{"formula": "Si3H8* → SiH3SiHSiH3* + H* on F-precovered, Si-terminated tetragonal WSi2(112) (14.5 F/nm²)", "case": "cell cross-section 1.24 nm^2", "xc": "harmonic transition-state theory on rev-vdW-DF2", "remark": "this method missed its lab check on clean surfaces' barriers; the surface itself rearranges; the layer rearranges into a lower form than its reference; the layer has a lower arrangement that the search missed; counts from the reactant's rearranged layer; the top may be too high, as its layer is in a higher form than the reactant's; may include a further rebuilding of the surface", "log10 k_fwd (s⁻¹) at 200 °C": 4.6, "log10 k_fwd (s⁻¹) at 300 °C": 5.9, "log10 k_fwd (s⁻¹) at 400 °C": 6.7}
{"formula": "SrF2(111) facet", "case": "reaction Sr(CF3COO)* + F* + CF3COOH(g) → Sr(CF3COO)2* + HF(g) at a top Sr atom (originally bonded to 7 F), 1.29 nm^2 surface supercell", "xc": "rev-vdW-DF2//r2SCAN+rVV10", "remark": "not checked against measurements", "ligand-uptake reaction energy [eV]": -0.08}
{"formula": "cubic BN", "sg": "F-43m", "case": "Mg replacing B (Mg(B)), spin state with total moment 1 μB for defect charge 0 and 0 μB for defect charge -1", "xc": "r²SCAN", "remark": "depends on the cell's size; such barriers missed their lab check, and real ones can be far lower", "Marcus-theory energy barrier to hole capture, initial charge -1 [eV]": 0.02}
{"formula": "hexagonal InN", "case": "vanadium replacing In, N_defect = 1e20 cm^-3, charge state +2, free-carrier scattering omitted", "xc": "HSE06 (partly with r2SCAN force constants) + T-matrix and Boltzmann transport", "remark": "the same calculation in r2SCAN missed its lab check on dopants that give free carriers; the defect's scattering is probably a little low; the change in the bonds probably reaches beyond the atoms calculated; from a small supercell, whose images affect the defect strongly", "300 K lattice thermal conductivity k⊥c [W m-1 K-1]": 62.9, "lattice thermal conductivity along the c axis at 300 K [W m-1 K-1]": 65.5}
{"formula": "a single Ta adatom on monolayer MoSe2", "case": "unreacted with the surface", "xc": "HSE06+D3(BJ)//r2SCAN+rVV10", "remark": "the same calculation in r2SCAN+rVV10 missed its lab check; rests on an intact structure that is metastable against reacting with the surface", "Eb = E_slab + E_atom − E_slab+atom [eV]": 2.52}
{"formula": "monoclinic ZrO2", "case": "W replacing Zr (W(Zr)), charge +1, spin 1/2, about C1 symmetry, nucleus: O with 1 W at 2.02 Å and 2 Zr at 2.10 Å, 2.02 Å from the atom with the most spin", "xc": "r2SCAN on HSE06 geometries", "remark": "in a test radical the isotropic part was over 25% off the all-electron value", "¹⁷O Fermi contact term [MHz]": -1.21, "uniaxial hyperfine constant b of the oxygen-17 nucleus (A∥ = a + 2b) [MHz]": -3.07}
{"formula": "3C-SiC", "sg": "F-43m", "case": "Zn on Si's site, 3C polytype, charge -1, spin 1/2, about C3v symmetry, nucleus: Si with 4 C at 1.86 to 1.90 Å, 1.86 Å from the atom with the most spin, mean of 3 alike", "xc": "PBEsol on HSE06 geometries", "remark": "the isotropic part lacks core polarization", "A_iso(²⁹Si) [MHz]": 15.9, "A_dip(²⁹Si) (A∥ = A_iso + 2A_dip) [MHz]": 0.16}
{"formula": "the aqueous oxidation of the Si-H bond of SiH(GeH3)(OH)-H (a cluster model of SiGe) by H2O2", "case": "3 further explicit waters, etchant at 1 mol/L, multistep oxidation", "xc": "ωB97M-V/C-PCM//B3LYP-D4", "remark": "this method missed its lab check", "overall free-energy barrier ΔG‡ (25 °C, largest climb from the reactants or any earlier minimum) [kJ/mol]": 133.7, "log10(k_Eyring/s⁻¹) per bond at 25 °C with 1 mol/L etchant": -10.6}
{"formula": "tetragonal HfSiO4", "sg": "I41/amd", "case": "Cu replacing Si (Cu(Si))", "xc": "HSE", "nearest-neighbour Cu–O distance, charge state +1 [angstrom]": 1.73, "off-center displacement of Cu (charge state +1) [angstrom]": 0.20, "nearest-neighbour Cu–O distance, charge state 0 [angstrom]": 1.76, "off-center displacement of Cu (charge state 0) [angstrom]": 0.00, "nearest-neighbour Cu–O distance, charge state -1 [angstrom]": 1.79, "off-center displacement of Cu (charge state -1) [angstrom]": 0.00}
{"formula": "hydroxylated hexagonal La2O3(0001) (10.0 OH/nm²)", "case": "surface O atom (bonded to H and 2 La, and to Zr of the adsorbate; donating an H bond to O; level with the adsorbate-free surface's top heavy atom; one of 2 alike) beside the adsorbed product of the step O-H* + ZrCl4 → O-ZrCl3* + HCl, 0.83 nm⁻² coverage", "xc": "HSE06 ΔSCF on r2SCAN+rVV10 geometries", "remark": "its lab check passed, but had no case like this; one of several forms of this termination; the surface is metastable, as it has a lower form; the substrate's O line converged slowly; the product may have lower forms; a little less sure, as it converged slowly", "O 1s relative binding energy (substrate line set to zero) [eV]": 2.63}
{"formula": "InGaZnO4 (R3m) with Ta on 4% of the Ga sites (4.9×10²⁰ cm⁻³)", "case": "crystal with Ga and Zn in separate layers, periodic array of neutral dopants, at the undoped r2SCAN lattice, no spin-orbit coupling", "xc": "TASK on r2SCAN geometries", "remark": "not checked against measurements", "EF relative to the CB edge [eV]": 1.041}
{"formula": "the reaction Al(CH2CHCH2)(CH3)2* → Al(CH3)2* + CH2CHCH2* on Al-terminated NiAl(100)", "xc": "RPBE//rev-vdW-DF2", "remark": "no saddle was found on the path; further bonds break past the saddle", "maximum energy along the proposed reaction path, relative to the adsorbed reactant [eV]": 0.10, "apparent barrier along the proposed path, referenced to the gas-phase reactant [eV]": -1.28}